{"compound": "strontium calcium tin oxide (SrCaSn2O6)", "space_group": "Imm2", "system": "at the lattice parameters of SrPbSn2O6", "method": "DFT-HSE06", "mean nearest-neighbor separation [angstrom]": 2.152, "avg. NN distance at the Ca site (5 neighbors) [angstrom]": 2.466}
{"compound": "intermetallic Ta2CoRu5", "space_group": "I4/mmm", "system": "pressurized to 6 GPa", "method": "DFT (LDA)", "average volume per atom [Å3/atom]": 13.4}
{"compound": "barium platinum selenide (Ba2PtSe)", "space_group": "P4/mmm", "method": "DD-RSH-CAM", "computed direct gap Eg,dir [eV]": 1.800}
{"compound": "LiSbSe2", "space_group": "R-3m", "method": "DFT (LDA)", "hole effective mass mh* harmonically averaged over directions [m_e]": 0.651}
{"compound": "intermetallic WCu", "space_group": "P4/mmm", "method": "DFT-r2SCAN", "E_form [eV atom⁻¹]": 0.40}
{"compound": "sodium indium bromide (Na2In3Br5)", "space_group": "C2/m", "method": "MACE-MPA-0 (machine-learned potential)", "compression modulus [GPa]": 15}
{"compound": "Hf6Al3CN2", "space_group": "C2/m", "method": "HSE12s", "electronic density of states near the Fermi level (within about 0.4 eV) [states/eV per atom]": 0.254}
{"compound": "BaHBrCl", "space_group": "Pm", "system": "-0.5% biaxial strain in the (001) plane", "method": "DFT-r2SCAN", "remark": "doubtful: the cell may not be fully relaxed", "direction-averaged in-plane stress σip (positive for tension) [GPa]": -0.181}